r2SCAN, of the electrons alone, at long wavelengths gives hexagonal LiSrP [P6_3/mmc] a linear birefringence of 0.240 and a refraction index of 2.641. r²SCAN predicts that antiperovskite Rb3AuO [Pm-3m] has a G of 10 GPa and a Young's modulus (Y) of 26 GPa. r2SCAN, from the optical spectrum predicts that IrSn2 [Fm-3m] has a plasma frequency ωp of the free electrons of 6.00 eV. r²SCAN gives a (100)-oriented surface of orthorhombic Hf2BeSi [Amm2] a surface energy σ of 2.46 J m⁻². r²SCAN gives a (112)-oriented surface of tetragonal Li2BeTe2 [I-42d] a surface energy σ of 0.33 J m⁻². a learned potential, on a structure that the potential relaxed and DFT didn't predicts that orthorhombic Zr5TiNi3 [Fmmm] has a volume after relaxation with a machine-learning interatomic potential instead of DFT of 17.65 A^3/atom, a MLIP formation energy (MLIP-relaxed structure, no DFT relaxation) of -0.272 eV per atom and a MLIP energy above competing phases (MLIP-relaxed structure, no DFT relaxation) of 26 meV per atom. r²SCAN gives rhombohedral Ca3YO4 [R-3m] a reflectance difference between polarizations at 633 nm of 10 points, an avg. imaginary dielectric constant from band-to-band transitions (800–2500 nm) of 6.7, an average 700–1350 nm optical absorption per particle volume for a small spherical nanoparticle in water of 23.9 μm² per μm³ and an average 400–700 nm optical absorption per particle volume for a small spherical nanoparticle in water of 23.2 μm² per μm³. r²SCAN predicts that monoclinic AlSiO2N [Cc] has an E_form of -2.49 eV per atom.